compound & space group & case & functional & remark & emission width at 0 K (hole capture at charge -1) [eV] \\
\hline
4H-SiC & P6$_{3}$mc & V$_\text{C}$–O$_\text{C}$ complex, on the hexagonal site of C and the quasi-cubic site of C, net spin 0 μB at charge 0 and 1 μB at charge -1, in a metastable form at charge 0 & DD-r2SCAN & such values missed their lab check & 0.39 \\